Computed values

We ran vdW-DF3-opt2 on Pb2Sn2S3Te in Amm2 and found that its calculated band gap is 0.17 eV.